At the transition-state theory on optB88-vdW//r²SCAN+rVV10 level, the reaction AsH3 → AsH2* + H* (opening one of the surface's Si-O bonds) on dried amorphous SiO2, with strained, exposed Si and 1.4 free OH per nm² (1.45 nm² cell, gas at 10 Pa) (remark: r2SCAN+rVV10 missed its lab check on sticking probabilities; one patch of a glass that a learned potential made; the product can fall back, so it assumes a further step that takes 1 s; the slab has a lower form; with estimated vibrations) shows a common logarithm of the net per-site reaction rate in s⁻¹ at 150 °C, competition from other reactions ignored of -8.3, a common logarithm of the net per-site reaction rate in s⁻¹ at 250 °C, competition from other reactions ignored of -6.6, a common logarithm of the net per-site reaction rate in s⁻¹ at 350 °C, competition from other reactions ignored of -6.4 and a common logarithm of the net per-site reaction rate in s⁻¹ at 450 °C, competition from other reactions ignored of -6.9. At the scalar-relativistic LDA level, the beryllium–carbon neutral-atom pair in isolation (ΔE = E_pair − ΣE_atom, lowest electronic state identified) (remark: not checked against measurements) shows an interaction energy at a separation of 0.05 Å of 5144.5 eV, an interaction energy at a separation of 0.07 Å of 3316.9 eV, an interaction energy at a separation of 0.1 Å of 2021.4 eV, an interaction energy at a separation of 0.125 Å of 1452.3 eV, an interaction energy at a separation of 0.15 Å of 1089.3 eV and an interaction energy at a separation of 0.2 Å of 659.0 eV. At the PBE0-D3(BJ)//ωB97X-D3(BJ) level, the gas-phase dissociative electron attachment e⁻ + HfCl2(OiPr) → HfCl(OiPr) + Cl⁻ (remark: not checked against measurements; the spin-orbit correction may lower a closed shell slightly too much) shows a thermochemical threshold Eth(0 K) of 1.76 eV. At the ωB97M-V//ωB97X-D3(BJ) level, the gas-phase dissociative ionization e⁻ + CoCl2(tmeda) → CoCl(tmeda)⁺ + Cl + 2 e⁻ (tmeda: tetramethylethylenediamine) (remark: not checked against measurements) shows a thermochemical threshold Eth(0 K) of 9.79 eV. At the PBE0-D3(BJ)/SMD//B3LYP-D4 with 12 explicit outer waters level, the aqueous equilibrium [Ce(H2O)8]³⁺ + Br⁻ ⇌ [CeBr(H2O)8]²⁺ (remark: the same calculation in ωB97M-V/SMD missed its lab check; the method's mean absolute error on like measurements is 2.2 log units) shows a binding constant expressed as log10 K at 25 °C of -4.7. According to HSE06, Pt in an interstitial position in β-N4Si3 in P6_3/m, No. 176 (charge +1, spin 1/2, about Ci symmetry, nucleus: Si with 4 N at 1.73 to 1.78 Å, 3.45 Å from the atom with the most spin, mean of 4 alike) has a Voronoi atomic spin population ρ of 0.003 electrons and a d contribution to the site's PAW-sphere spin magnetisation of 0.001 electrons. According to harmonic transition-state theory on optB88-vdW//rev-vdW-DF2, the reaction SiHF3* → SiHF2* + F* on Si-terminated Mo3Si(110) (remark: the same calculation in rev-vdW-DF2 missed its lab check on barriers) has a base-10 logarithm of the forward reaction rate constant in s⁻¹ at 200 °C of 5.6, a base-10 logarithm of the forward reaction rate constant in s⁻¹ at 300 °C of 6.9, a base-10 logarithm of the forward reaction rate constant in s⁻¹ at 400 °C of 7.9, a log10 of the backward rate constant in site⁻¹ s⁻¹ at 300 °C and unit coverages of 6.6 and a log10 of the probability of reaction per surface impingement from the gas at 300 °C of -3.4. According to r²SCAN-D4//PBE0-D3(BJ), the gas-phase reaction GeH3(NiPr2) → GeH3 + NiPr2 (remark: not checked against measurements) has a bond dissociation enthalpy at 298 K of 255.7 kJ mol⁻¹. At the r²SCAN+rVV10 level, the reaction O-[C6H11]* + Ru(EtCp)2 → O-Ru(EtCp)* + [C6H11]EtCp (Ru(EtCp)2 = bis(ethylcyclopentadienyl)ruthenium) at a full inhibitor layer of 3-hexyne (bound by hexyne + H* → C6H11*; 2.5 per nm²), less one molecule per cell, on amorphous HfO2 with 6.7 OH/nm² (supercell area of 1.19 nm²) (remark: not checked against measurements; one patch of a glass that a learned potential made) shows an ETS − E(separated reactants) of 2.45 eV, an energy of the adsorbed products relative to the separated reactants of 1.51 eV and an overall reaction energy, separated reactants to separated products of 2.71 eV. At the r²SCAN+rVV10 level, Ag_5 cluster on hydroxylated α-Al2O3(0001) with 15.3 bridging OH groups per nm² (lowest-energy non-flat-lying structure) shows a shortest intracluster Ag–Ag distance of 2.66 Å, a minimum distance to surface O atoms of 2.31 Å, a net atomic charge summed over the cluster, Bader method of 0.02 e, a net Hirshfeld spin moment of the cluster of 0.8 μ_B and an energy to detach the cluster from the support with its shape held frozen (positive if bound) of 1.98 eV. At the ωB97M-V//ωB97X-D3(BJ) level, the gas-phase dissociation TeCl(OiPr)⁺ → Te(OiPr) + Cl⁺ (remark: not checked against measurements; the ion is at best metastable) shows a D(0 K) of 7.57 eV. At the rev-vdW-DF2//r²SCAN+rVV10 level, the reaction RuCpEt(CO)2 → Ru(C5H5)Et(CO)* + CO* (RuCpEt(CO)2 = dicarbonyl(cyclopentadienyl)(ethyl)ruthenium) at a full inhibitor layer of bis(dimethylamino)dimethylsilane (bound by SiMe2(NMe2)2 → SiC6H17N2* + ½ H2; 1.9 per nm²) on clean Ru(0001) surface (supercell area of 1.57 nm²) (remark: not checked against measurements; an unconfirmed saddle; the inhibitors move aside, over an unknown barrier) shows an ETS − E(separated reactants) of 0.99 eV, an Ea from the adsorbed state of 1.51 eV and a transition-state destabilization by the inhibitor (positive if raised), inhibited minus uninhibited surface at their respective best sites of 3.64 eV.